Calculated properties

With DFT (LDA), we obtain for P42/nmc tetragonal Hf0.5Zr0.5O2 containing 3.12% scandium and 3.12% phosphorus on the metal sites (zero stress, one Hf15Zr15ScPO64 special quasirandom structure (SQS)) (remark: the same calculation in r2SCAN+rVV10 missed its lab check; functionals disagree widely) a ⟨ε^S⟩, static relative permittivity of 40.4, a lowest principal clamped static permittivity ε^S of 24.9, an intermediate principal static κ at fixed strain of 47.2 and a largest principal static εr at constant strain of 49.1.